Simulation summary

Q: What does PET-OMAD-S (machine-learned potential) give for cubic Li3AsO4 (P-43n) (-1.5% (001) biaxial strain)?
A: The strain energy per atom is 1.980 meV atom⁻¹ and the average in-plane stress (σxx + σyy)/2 (tensile > 0) is -2.131 GPa.

Q: What does HSE06 hybrid DFT give for orthorhombic K2FeSe2 (Ibam)?
A: The average volume per atom is 29.4 Å³/atom.